Calculated properties

## LaZrCu2 (space group P4/mmm)
r2SCAN meta-GGA results
plasma frequency: 4.82 eV
rms Fermi velocity: 4.62 ×10⁵ m/s
resistivity times mean free path: 10.9 ×10⁻¹⁶ Ω m²
lowest plasma frequency: 4.39 eV
highest plasma frequency: 5.02 eV
resistivity times mean free path along best axis: 9.81 ×10⁻¹⁶ Ω m²

## Cs3UCl6 (space group P21/c)
r2SCAN+U results
formation energy: -2.30 eV/atom

## La2Ge2Bi (space group P4/mbm)
r2SCAN+rVV10 results
plasma frequency: 3.38 eV
rms Fermi velocity: 5.09 ×10⁵ m/s
resistivity times mean free path: 23.2 ×10⁻¹⁶ Ω m²
lowest plasma frequency: 2.83 eV
highest plasma frequency: 4.27 eV
resistivity times mean free path along best axis: 14.4 ×10⁻¹⁶ Ω m²

## Ti6PdGe (space group Pm-3)
r2SCAN meta-GGA results
net magnetic moment: 0.07 μB/atom